formula & symmetry & system & theory & remark & result \\
\hline
BaAs2Te4 & R-3m & - & rVV10 & - & wavenumber of the lowest-lying optical phonon at the Brillouin zone centre (negative if imaginary) 28.75 1/cm \\
B2 MnPd & Pm-3m & +1% biaxial strain in the (110) plane & DFT (r2SCAN) & not the ground state & wavenumber of the lowest-lying optical phonon at the Brillouin zone centre (negative if imaginary) 191.3 1/cm \\
ordered CuS$_{0.8}$Te$_{0.2}$ & #160 & - & DFT (r2SCAN) & - & wavenumber of the lowest-lying optical phonon at the Brillouin zone centre (negative if imaginary) 34.24 1/cm \\
ordered MgS$_{0.2}$Te$_{0.8}$ & #160 & - & DFT (PBEsol) & - & wavenumber of the lowest-lying optical phonon at the Brillouin zone centre (negative if imaginary) 25.23 1/cm \\
ordered MgS$_{0.5}$Te$_{0.5}$ & #156 & uniaxial strain ε = -1% along [0001] & DFT (PBEsol) & - & wavenumber of the lowest-lying optical phonon at the Brillouin zone centre (negative if imaginary) 27.78 1/cm \\
MgCd2BiClI2 & Pm & - & MACE-MPA-0 (machine-learned potential) & - & wavenumber of the lowest-lying optical phonon at the Brillouin zone centre (negative if imaginary) 23.93 1/cm \\
Mo$_2$TiSi$_2$C$_5$ & #160 & ε$_{biax}$ = -2% in the (0001) plane & DFT (PBEsol) & - & wavenumber of the lowest-lying optical phonon at the Brillouin zone centre (negative if imaginary) 28.74 1/cm \\
Zr$_3$La & #123 & - & PET-OMat-S (machine-learned potential) & - & wavenumber of the lowest-lying optical phonon at the Brillouin zone centre (negative if imaginary) 61.77 1/cm \\
Ca2Au2AsSb & P3m1 & - & hybrid DFT (HSE06) & - & wavenumber of the lowest-lying optical phonon at the Brillouin zone centre (negative if imaginary) 43.50 1/cm \\
A15 AuNb$_3$ & - & ε$_{biax}$ = +3% in the (111) plane & HISS & - & wavenumber of the lowest-lying optical phonon at the Brillouin zone centre (negative if imaginary) 64.27 1/cm \\
ordered GaTe$_{0.5}$Se$_{0.5}$ & #187 & under uniaxial strain of +2.4% in the [11-20] direction, other dimensions fixed & vdW-DF2 & - & wavenumber of the lowest-lying optical phonon at the Brillouin zone centre (negative if imaginary) 14.87 1/cm \\
Fe$_2$CaBa$_3$O$_9$ & #164 & - & DFT (PBEsol) & - & wavenumber of the lowest-lying optical phonon at the Brillouin zone centre (negative if imaginary) -188.2 1/cm \\
Cs$_2$SbOCl$_5$ & #107 & - & DFT (PBEsol) & - & wavenumber of the lowest-lying optical phonon at the Brillouin zone centre (negative if imaginary) -26.59 1/cm; average electronic part of the relative permittivity 3.065; isotropically averaged refractive index n(λ → ∞) 1.751 \\
PdRuAs & #216 & - & PET-OMat-S (machine-learned potential) & - & wavenumber of the lowest-lying optical phonon at the Brillouin zone centre (negative if imaginary) 200.1 1/cm \\
AlLiCs$_2$Cl$_6$ & #225 & - & DFT (r2SCAN) & - & wavenumber of the lowest-lying optical phonon at the Brillouin zone centre (negative if imaginary) 61.75 1/cm \\
Ag$_2$Y$_2$Se$_3$S & #8 & 8 GPa & DFT (r2SCAN) & - & wavenumber of the lowest-lying optical phonon at the Brillouin zone centre (negative if imaginary) 43.40 1/cm; average electronic part of the relative permittivity 7.912; isotropically averaged refractive index n(λ → ∞) 2.813 \\